DFT-r2SCAN predicts that O at an interstitial site near the interface between (1-100)-oriented 4H-SiC and its SiO2 overlayer (0.1 Å into the amorphous SiO2 from interface 2, bonded to 1 C + 2 Si at charge +2, bonded to 2 Si at charge -2) (remark: one site in one model; one charge is only metastable; the same calculation in HSE06 missed its lab check) has a thermodynamic charge-state transition energy (+2/+1) measured from the valence band top of 4H-SiC of -0.15 eV.
DFT-HSE06 gives O at an interstitial site near the interface between (0001)-oriented 4H-SiC and its Al2O3 overlayer (0.5 Å into the amorphous Al2O3 from interface 2, the C face, (000-1), of 4H-SiC against Al2O3, bonded to 3 Al at charge 0, bonded to 4 Al at charge -2) (remark: one site in one model; includes a wider rearrangement of the stack; the defect moves or rebonds away from this site; not converged with the cell's size; its depth differs with its charge; this method missed its lab check) a thermodynamic charge-state transition energy (0/-2) measured from the valence band top of 4H-SiC of 1.23 eV, a depth of the 0/-2 charge transition level below the conduction band edge of 4H-SiC of 1.91 eV, a 0/-2 trap level above the valence band edge of amorphous Al2O3 of 3.46 eV and a (0/-2) charge transition level below the CBM of amorphous Al2O3 of 1.98 eV.